Calculated properties

| Formula | Functional | Remark | Adsorption energy from the free atom (negative if bound) [eV] |
|---|---|---|---|
| a single P adatom on bare TaC(100) | RPBE | not checked against measurements | -3.688 |
| a single Cr adatom on Fe(100) | RPBE | the same calculation in r2SCAN+rVV10 missed its lab check on metal adatoms; functionals disagree on its spin | -2.709 |
| Ti/Mo(110) (single adatom, 3% biaxial compression) | PBEsol | the same calculation in r2SCAN+rVV10 missed its lab check on metal adatoms | -5.635 |
| a single Bi adatom on bare TiC(100) | rev-vdW-DF2 | the same calculation in r2SCAN+rVV10 missed its lab check on metal adatoms | -2.552 |